IrIn₂O₆ (Pnnm) by PBEsol => bulk modulus 103 GPa
TlCrOsO6 (P312), (11-20) surface, 10.2 Å film by HSE06 => ionization potential (IP) 6.64 eV